DFT results

Compound & Theory & Remark & Activation enthalpy at 298 K (from separated reactants, singlet path) [kJ/mol] \\
\hline
the gas-phase protolysis NbH3Cp2 + HCOOH → NbH3(HCOO)Cp + CpH & PBE0-D3(BJ)//ωB97X-D3(BJ) & the same calculation in ωB97M-V missed its lab check on activation energies; part of the path wasn't followed, so the barrier may be higher & 151.1 \\